Calculated properties

- Li4RuIrO6 in C2: DFT (r2SCAN) sizes of spin moments (with spin-orbit coupling, Ru) 1.39 μB, sizes of spin moments (with spin-orbit coupling, Ir) 0.32 μB
- FeP3O9 in P2_12_12_1: r²SCAN+U mean Bader charge (Fe) 2.11 e, mean Bader charge (P) 3.89 e, mean Bader charge (O) -1.53 e